Compound; Symmetry; Case; Method; Remark; Result
Co3Ni2Si5; P4/mmm; (110) surface, 3.9 Å film; HISS; doubtful; E_vac − EF 5.2 eV
Ta14WMo; P4/mmm, No. 123; -; r2SCAN+SOC; -; near-Fermi-level density of states (DOS, window half-width ≈ 0.4 eV) 1.183 states/eV per atom
vacancy-ordered double perovskite cesium hexabromostannate(IV); Fm-3m, No. 225; -; r2SCAN+SOC; doubtful: it includes the strain energy of another functional's geometry; formation enthalpy -1.6 eV/atom
YPd2Si; Pnma, No. 62; (100) slab, film thickness 7.3 Å; HSE; doubtful: it includes the strain energy of another functional's geometry; surface energy σ 1.7 J/m²